DFT results

[WC] MgGe2S2Se in I4/mmm (remark: doubtful: it includes the strain energy of another functional's geometry): formation enthalpy = -0.6 eV per atom